Computed values

oxygen vacancy near the a-HfO2/a-In2O3 interface, 2.6 Å into the amorphous In2O3 from interface 2, at a site bonded to 4 In | HISS (remark: one site in one model; shallow levels aren't counted; a lower structure may be missing) | stable charge across the gap of amorphous In2O3: 2 e